Compound  Case  Functional  Computed largest gap near EF [eV]  Computed ε(lowest unoccupied) − ε(highest occupied) [eV]
stannite-type SnZnCu₂S₄  neutral V_{Cu}, 32-atom cell  r2SCAN  0.655  0.000